First-principles data

| crystal | symmetry | method | remark | formation energy referenced to the P4/mmm phases of Mg2YSi2 and Zn2YSi2 [meV atom⁻¹] |
|---|---|---|---|---|
| Mg3ZnY2Si4 | Fmmm, no. 69 | HSE06 | doubtful: the cell and its end members may not have kept one structure | 1.500 |